First-principles data

compound  symmetry  system  method  remark  ¹⁷⁷Hf isotropic hyperfine parameter a_iso [MHz]  ¹⁷⁷Hf anisotropic hyperfine parameter b (A∥ = a + 2b) [MHz]
monoclinic HfO2  P21/c  Lu on Hf's site next to Si on Hf's site, charge 0, spin 1/2, about C1 symmetry, nucleus: Hf with 7 O at 2.02 to 2.27 Å, 2.12 Å from the atom with the most spin  HSE06  a lower, rearranged state exists; the isotropic part lacks core polarization  -22.1  0.77
zircon-type HfSiO4  -  nearest-neighbor H_i–Si_Hf pair, charge 0, spin 1/2, about C1 symmetry, nucleus: Hf with 8 O at 2.07 to 2.27 Å, 6.97 Å from the atom with the most spin  DD-PBE0 on HSE06 geometries  this charge is never the stable one; the isotropic part lacks core polarization  1.92  0.12
ordered Hf0.5Zr0.5O2  #7  nearest-neighbor N_O–Al_Hf pair, polar orthorhombic phase, Hf and Zr in alternate (001) planes, charge +3, spin 1/2, on the O site with 2 Hf and 1 Zr at a mean 2.11 Å, about C1 symmetry, nucleus: Hf with 7 O at 2.08 to 2.28 Å, 3.03 Å from the atom with the most spin  r2SCAN on HSE06 geometries  the isotropic part lacks core polarization  4.37  0.72